{"compound": "lead metagermanate", "space_group": "R-3, No. 148", "method": "hybrid DFT (HSE06)", "calculated energy band gap [eV]": 3.96, "expt.": "PbGeO3 (phase not stated): optical gap 3.94 eV (powder, nanostructure, flower-like microstructures of nanorods 100-300 nm wide, optical absorption edge)"}